Calculated properties

* N10 O1 Zr8 (R-3m, No. 166): DD-r2SCANH with spin-orbit coupling computed bandgap energy 2.2 eV
* CsY4Ge5 (Cmcm): DFT-PBEsol magnetic moment 0.0 μ_B/atom